Simulation summary

LDA predicts that BaMgAg (P4/nmm, no. 129) (remark: doubtful: the average over energy may be far from the value at the Fermi level itself, and can even change the other way) has a density of states N(E) averaged over approximately E<sub>F</sub> ± 0.2 eV of 0.809 states/eV per atom. PBEsol gives ZrHf<sub>2</sub>TaN<sub>4</sub> (P2/m, no. 10) (constrained to the ZrTi<sub>2</sub>TaN<sub>4</sub> lattice) a density of states N(E) averaged over approximately E<sub>F</sub> ± 0.2 eV of 0.306 states/eV per atom. LDA gives 1T-NbSe<sub>2</sub> a density of states N(E) averaged over approximately E<sub>F</sub> ± 0.2 eV of 0.523 states/eV per atom and a mean Fermi velocity ⟨v<sub>F</sub>⟩ of 5.378 10⁵ m/s. PBEsol predicts that TiRhZn (P4mm, no. 99) has a density of states N(E) averaged over approximately E<sub>F</sub> ± 0.2 eV of 0.563 states/eV per atom, a G<sub>VRH</sub> of 69.25 GPa, a Hill-averaged Young's modulus of 181.4 GPa, an elastic stiffness constant C<sub>11</sub> of 252.1 GPa, an elastic stiffness constant C<sub>12</sub> of 112.6 GPa and an elastic stiffness constant C<sub>13</sub> of 125.0 GPa. r2SCAN predicts that NbSi2 (Cmcm) (+2.4% biaxial strain in the (001) plane, other dimensions held) has a density of states N(E) averaged over approximately E<sub>F</sub> ± 0.2 eV of 0.398 states/eV per atom, a strain energy E<sub>s</sub> of 18.08 meV/atom and an average of the two in-plane principal stresses (tension taken as positive) of 7.598 GPa. r2SCAN+rVV10 gives CsNiH (Cmcm, no. 63) (constrained to the FrNiH lattice) a density of states N(E) averaged over approximately E<sub>F</sub> ± 0.2 eV of 0.352 states/eV per atom. r2SCAN predicts that Pt<sub>2</sub>Te (P6<sub>3</sub>/mmc, no. 194) (uniaxial [1-100] strain of +1.5%) has a density of states N(E) averaged over approximately E<sub>F</sub> ± 0.2 eV of 0.466 states/eV per atom, a strain energy E<sub>s</sub> of 1.419 meV/atom and a σ<sub>uniaxial</sub> (tensile > 0) of 1.510 GPa. PBEsol gives MoIr2Al (P4/mmm) (on the lattice of MoNi2Al) a density of states N(E) averaged over approximately E<sub>F</sub> ± 0.2 eV of 0.324 states/eV per atom and a mean Fermi velocity ⟨v<sub>F</sub>⟩ of 6.619 10⁵ m/s.